DFT results

B3LYP predicts that triclinic Bi4Sb2Se4S2Te3 (space group P-1, triclinic) (remark: doubtful: it includes the strain energy of another functional's geometry) has an enthalpy of mixing ΔH_mix from the P-1 end members Bi6Se4S2Te3 and Sb6Se4S2Te3 of -0.893 meV atom⁻¹.